Calculated properties

crystal	symmetry	case	theory	computed band-gap energy [eV]
SrSc₂HfO₆	R3̄	-	TM	4.5
Cu₂ZnGeTe₃S	Cm	uniaxially strained by +1.2% along [010]	DFT-PBEsol	0.0